Crystal & Space group & System & Method & Remark & Specific surface energy [J m⁻²] & experiment \\
\hline
WSiC$_2$ & No. 156 & (11$\bar{2}$0) face, 9.3 Å slab & PET-OMat-S (machine-learned potential) & - & 1.82 & - \\
dhcp Al & P63/mmc & (10-10) surface, 9.9 Å film & GGA-PBE & - & 0.87 & Al (Fm-3m): mean surface energy 0.98 J/m² (crystal-vapor) \\
RhIrO$_4$ & No. 65 & (100) face, 9.6 Å slab & revPBE & doubtful: it includes the strain energy of another functional's geometry & 1.34 & - \\
CoPt$_2$Ni & No. 47 & (110) face, 8.6 Å slab & PW91 & doubtful: it includes the strain energy of another functional's geometry & 1.82 & - \\
CoPd & R-3m & (10-10) surface, 6.2 Å film & GGA-PBE & - & 1.61 & - \\
rock-salt NaBr & No. 225 & (001) face, 11.9 Å slab & r²SCAN & doubtful: it includes the strain energy of another functional's geometry & 0.17 & surface energy 0.178 J/m² ((001) face, extrapolated to 0 K, cleavage or contact angle) \\
beta-MoSi2 & P6222 & (0001) surface, 6.6 Å film & PET-OMat-S (machine-learned potential) & - & 1.80 & - \\
Ag & R-3m & (11-20) surface, 7.1 Å film & SCC-DFTB (tight binding) & - & 1.27 & Ag (Fm-3m): mean surface energy 1.14 J/m² (crystal-vapour) \\